Calculated properties

Q: What does r2SCAN+D3(BJ)+SOC give for Al₇Ag [Cmmm, #65] (keeping the CuAl₇ lattice)?
A: The theoretical band gap is 0.0 eV.